| Compound | Symmetry | Theory | Remark | Result | experiment |
|---|---|---|---|---|---|
| Sr4Hf3O10 | #64 | DFT (r2SCAN) | has imaginary modes | ε_inf 3.94; optical index n 1.99; n_max − n_min 0.020; reflectivity below the band gap 0.109; αel 28.7 Å³ per formula unit; highest longitudinal-optic (LO) polar mode frequency 734 1/cm | - |
| Li3Sr2C6O6N6F | #176 | DFT (r2SCAN) | - | ε_inf 3.02; ionic part of the relative permittivity 5.42; optical index n 1.74; n_max − n_min 0.255; reflectivity below the band gap 0.073; αel 23.7 Å³ per formula unit | - |
| strontium nickel niobate (Sr3NiNb2O9) | #164 | hybrid DFT (HSE06) | - | ε_inf 4.37; optical index n 2.09; n_max − n_min 0.022; reflectivity below the band gap 0.124; αel 24.2 Å³ per formula unit | - |
| InGe2NbO8 | #119 | DFT (r2SCAN) | - | ε_inf 4.55; ionic part of the relative permittivity 12.0; optical index n 2.13; n_max − n_min 0.120; reflectivity below the band gap 0.131; αel 17.7 Å³ per formula unit | - |
| BaAuTeF | #129 | hybrid DFT (HSE06) | - | ε_inf 6.90; optical index n 2.63; n_max − n_min 0.573; reflectivity below the band gap 0.201; αel 15.1 Å³ per formula unit | - |
| tin(IV) oxide (SnO2) | #60 | hybrid DFT (HSE06) | - | ε_inf 3.95; optical index n 1.99; n_max − n_min 0.063; reflectivity below the band gap 0.109; αel 4.27 Å³ per formula unit | SnO2 (cassiterite, P42/mnm): size of the birefringence = 0.0973 (at 578 nm, 289 K); SnO2 (rutile, P42/mnm): electronic permittivity = 3.92 (low temperature); SnO2 (tetragonal, P42/mnm): refractive index = 1.997 (293 K) |
| Co(SO4)2 | C2/m | r2SCAN+U+rVV10 and HSE06 | - | ε_inf 4.01; ionic part of the relative permittivity 3.76; optical index n 2.00; n_max − n_min 0.933; reflectivity below the band gap 0.112; αel 16.0 Å³ per formula unit | - |
| Ba2MgSnS5 | #36 | r2SCAN and r2SCAN+rVV10 | - | ε_inf 5.48; ionic part of the relative permittivity 6.95; optical index n 2.34; n_max − n_min 0.084; reflectivity below the band gap 0.161; αel 33.3 Å³ per formula unit | - |
| rhombohedral zinc chloroborate boracite | - | DFT (r2SCAN) | - | ε_inf 3.09; ionic part of the relative permittivity 4.73; optical index n 1.76; n_max − n_min 0.040; reflectivity below the band gap 0.076; αel 21.6 Å³ per formula unit | - |
| BiMg2ScO6 | R3 | hybrid DFT (HSE06) | - | ε_inf 4.06; optical index n 2.01; n_max − n_min 0.025; reflectivity below the band gap 0.113; αel 13.9 Å³ per formula unit | - |
| ZnMo2O7 | #4 | hybrid DFT (HSE06) | - | ε_inf 2.96; optical index n 1.72; n_max − n_min 0.082; reflectivity below the band gap 0.070; αel 17.1 Å³ per formula unit | - |
| La2MgMnO6 | #148 | r2SCAN+U and HSE06 | - | ε_inf 4.82; ionic part of the relative permittivity 20.8; optical index n 2.20; n_max − n_min 0.036; reflectivity below the band gap 0.140; αel 15.6 Å³ per formula unit | - |